Simulation summary

r2SCAN+rVV10 gives the reaction N-H* + SnCl4 → N-SnCl3* + HCl on amorphous Si3N4 surface with 4.3 NH2 nm⁻² and 4.3 NH nm⁻² (1.16 nm² supercell) (remark: its edge-sharing tetrahedra may be unusually reactive; one patch of a glass that a learned potential made; the slab has a lower form) a length of the new Sn-N bond in the product of 2.05 Å.